monoclinic HfO2(010) between W(110) electrodes with 5.6 more O per nm², model's 3 W atoms bonded to seven W and three O in the electrode in a stack by PBEsol on r2SCAN geometries (remark: atoms' shifts narrowly missed their lab check; one small model of the interface) → mean initial-state W 4f binding-energy shift (relative to the mean line inside the electrode) 0.71 eV, lowest initial-state W 4f binding-energy shift (relative to the mean line inside the electrode) 0.63 eV, highest initial-state W 4f binding-energy shift (relative to the mean line inside the electrode) 0.77 eV